[DFT-r2SCAN] 4H-SiC in P63mc, Pd on Si's site, in its lowest form at each charge (remark: not checked against measurements): transition level above valence band (0/-1) = 1.28 eV, pressure coefficient of the transition level's height above the valence band (0/-1) = 6 meV/GPa, pressure coefficient of the transition level's depth below the conduction band (0/-1) = -4 meV/GPa
[DD-RSH-CAM] ferroelectric lithium tantalate in R3c, N-for-O substitution (N_O) (remark: an unsure finite-size correction; this method missed its lab check): transition level above valence band (+5/+4) = 2.46 eV, transition level below conduction band (+5/+4) = 4.16 eV
[r²SCAN+rVV10 with HSE06 band edges + a polaron self-interaction correction] wurtzite CdSe in P63mc, P on Se's site (remark: spin-orbit coupling matters here, and is left out; may be too deep; this method missed its lab check): transition level above valence band (0/-1) = 0.55 eV, transition level below conduction band (0/-1) = 1.03 eV; vs expt.: CdSe (P63mc): defect level above the valence band 0.12 eV (for P, acceptor)
[DFT-HSE06] alpha-Si3N4 in P31c, Re on Si's site, on the 6c site with 4 N neighbours at a mean 1.74 Å (remark: spin-orbit coupling matters here, and is left out; less sure for a partly filled d or f shell; a charge may not be stable; an unsure finite-size correction; the carriers may be the host's own; the host's gap may be too narrow): transition level above valence band (-4/-5) = 6.06 eV, transition level below conduction band (-4/-5) = 0.07 eV
[DFT-HSE06] Se-substitutional Cl in freestanding ML GaSe (remark: such values missed their lab check): transition level above valence band (+1/0) = 1.88 eV, transition level below conduction band (+1/0) = 0.97 eV, transition level relative to the vacuum level (+1/0) = -4.43 eV, transition level above valence band (0/-1) = 2.14 eV, transition level below conduction band (0/-1) = 0.70 eV, transition level relative to the vacuum level (0/-1) = -4.17 eV
[HISS] alpha-alumina, O self-interstitial (O_i), net spin 1 μB at charge +1 and 0 μB at charge 0 (remark: this method missed its lab check): transition level above valence band (+1/0) = 1.71 eV, transition level below conduction band (+1/0) = 7.73 eV
[r²SCAN+rVV10 + SOC] Zr on Cl's site in free-standing monolayer ZrNCl (β) (remark: a shallow level, mostly set by the cell's size; depends on the cell's size; such values missed their lab check): transition level above valence band (+1/0) = 1.85 eV, transition level below conduction band (+1/0) = 0.34 eV, transition level relative to the vacuum level (+1/0) = -5.10 eV
[DFT-HSE06] anatase (titanium dioxide), F interstitial (F_i) (remark: a lower state may be missing; the host's gap is unsure; the guest may have taken a host atom's site; this method missed its lab check): transition level above valence band (+2/+1) = 1.02 eV, transition level below conduction band (+2/+1) = 2.66 eV, transition level above valence band (+1/-1) = 2.48 eV, transition level below conduction band (+1/-1) = 1.21 eV